First-principles data

compound; symmetry; functional; remark; alloy formation enthalpy from the P4/mmm parent compounds Co₂NiAl₃ and Co₂NiIn₃ [meV atom⁻¹]
Co4Ni2Al3In3; I4/mmm; AM05; doubtful: it includes the strain energy of another functional's geometry; 77.62